Computed values

Crystal & Symmetry & Theory & Remark & net magnetization [μB/atom] \\
\hline
SnAg2Ba2 & C2/c, #15 & r2SCAN & - & 0.00 \\
Ga2Cu3Ca & Cmmm, #65 & r2SCAN & - & 0.00 \\
C49 hafnium disilicide & Cmcm, #63 & r2SCAN & - & 0.00 \\
InNi2Ti2 & P4_2/mnm, #136 & r2SCAN & - & 0.00 \\
InZn2LiS4 & I-42m, #121 & r2SCAN+rVV10 & - & 0.00 \\
Fe2TiSi & Fm-3m & r2SCAN & - & 0.00 \\
LaCa3Te4 & Pm-3m, #221 & r2SCAN & - & 0.00 \\
In2Ca3As4 & Pnnm, #58 & r2SCAN+rVV10 & - & 0.00 \\
zinc-blende beryllium selenide & F-43m, #216 & r2SCAN+rVV10 & - & 0.00 \\
Mn2Na3Cl8 & C2/m, #12 & r2SCAN+U+rVV10 & - & 0.69 \\
Pd3NiSi4 & P2_1/m, #11 & r2SCAN & - & 0.00 \\
zinc-blende indium phosphide & F-43m, #216 & r2SCAN+rVV10 & - & 0.00 \\
Ti2Li4O5 & Cmmm, #65 & r2SCAN & - & 0.00 \\
HgAg2SI2 & Cmc2_1, #36 & r2SCAN & - & 0.00 \\
AuPd3Mg2 & P4/mmm, #123 & r2SCAN & - & 0.00 \\
KSb & P2_1/c, #14 & r2SCAN & - & 0.00 \\
Al2Ag3K & Cmcm, #63 & r2SCAN & - & 0.00 \\
ZrCrO4 & I4_1/amd, #141 & r2SCAN+U & - & 0.33 \\
LiCN (lithium cyanide) & Pnma, #62 & r2SCAN & - & 0.00 \\
Sc4O & Cmce & r2SCAN+rVV10 & the magnetic order is undecided & 0.50 \\
PbSb2O6-type strontium metaantimonate & - & HSE06 & - & 0.00 \\
In7Ge2 & P-31m, #162 & r2SCAN & - & 0.00 \\
ZnCu2GeTe4 & I-42m, #121 & PBEsol & - & 0.00 \\
ZrSeS2 & P2_1/m, #11 & r2SCAN+rVV10 & - & 0.00 \\
AlZrAu2 & Fm-3m, #225 & r2SCAN & - & 0.00 \\
AlZn2AgS4 & I-42m, #121 & r2SCAN+rVV10 & - & 0.00 \\
CdTi2O5 & Cmcm & r2SCAN & - & 0.00 \\
NaCuO2 (sodium cuprate(III)) & C2/m, #12 & r2SCAN+U & - & 0.00 \\
Sn2Nb & Fddd, #70 & r2SCAN & - & 0.00 \\
Ti6CSe2 & P-62m, #189 & r2SCAN & - & 0.20 \\
As2Se3 & P21/c & HSE06+D3 & - & 0.00 \\
TlCo2Tb2 & Cmmm, #65 & r2SCAN & 4f moments left out & 0.00 \\